Simulation summary

a mean-field microkinetic model on r2SCAN+rVV10//rev-vdW-DF2 (worse than guessing on published processes) gives thermal ALD of TiSi2 on Si/Ti-terminated C54-TiSi2(131) (axes a < b < c) from TiCpCl3, then SiH3Cl (doses: 10 Pa for 2 s then 100 Pa for 10 s, with 5 s purges) (remark: this model missed its lab check; the model has no sink for the precursor's carbon, so any that stays limits growth; saturation is unsure, as dense layers rebuild the surface; no growth of TiSi2, with solid SiC favoured; that may be false, as this functional puts deposition too far uphill) a net growth per cycle of silicon at a deposition temperature of 100 °C of 0.00 atoms/nm², a net growth per cycle of titanium at a deposition temperature of 100 °C of 0.00 atoms/nm², a net growth per cycle of silicon at a deposition temperature of 200 °C of 0.00 atoms/nm², a net growth per cycle of titanium at a deposition temperature of 200 °C of 0.00 atoms/nm², a net growth per cycle of silicon at a deposition temperature of 300 °C of 0.00 atoms/nm² and a net growth per cycle of titanium at a deposition temperature of 300 °C of 0.00 atoms/nm².